{"compound": "Ba-Tl compound BaTl3", "space_group": "P6_3/mmc", "method": "r²SCAN+rVV10", "average volume per atom [A^3/atom]": 32.5}
{"compound": "BaLu2S4 (barium lutetium sulfide)", "space_group": "Pnma", "method": "r2SCAN meta-GGA", "magnetic moment [μB per atom]": 0.00}
{"compound": "Sr2RuNbO6 (strontium ruthenium niobium oxide)", "space_group": "I4/m", "system": "(110)-oriented surface", "method": "r2SCAN meta-GGA", "surface energy σ [J m-2]": 1.31}
{"compound": "BaThSb2 (barium thorium antimonide)", "space_group": "I4_1/amd", "method": "r2SCAN meta-GGA", "heat of formation [eV/atom]": -1.20}
{"compound": "Cu2GaAlS4", "space_group": "I-4", "method": "r2SCAN meta-GGA", "shear modulus [GPa]": 39, "modulus of elasticity in tension [GPa]": 101}
{"compound": "c-ZrO2", "method": "diffusion Monte Carlo on cohesion (with LDA's fixed nodes, against r²SCAN)", "DMC correction to the cohesive energy [eV/atom]": 0.04}
{"compound": "In3AsP2", "space_group": "Cc", "method": "AMSET (on r²SCAN's bands)", "μ_n in the cell [cm²/(V s)]": 4538.2, "μ_p in the cell [cm²/(V s)]": 159.9}
{"compound": "pyrite-type MgTe2", "method": "r2SCAN meta-GGA", "heat of formation [eV/atom]": -0.71}
{"compound": "MgCoO2 (magnesium cobalt oxide)", "space_group": "P4/mmm", "method": "r²SCAN+U", "shear modulus [GPa]": 107, "modulus of elasticity in tension [GPa]": 267}
{"compound": "Lu2Se2S", "space_group": "Fddd", "method": "r²SCAN+rVV10", "bulk elastic modulus [GPa]": 53}
{"compound": "Sr-La-Pd compound SrLaPd", "space_group": "Pnma", "method": "r²SCAN+rVV10", "magnetic moment [μB per atom]": 0.00}
{"compound": "Li4Ti7O16 (lithium titanium oxide)", "space_group": "Pnnm", "method": "r²SCAN+U", "computed E_g [eV]": 3.45}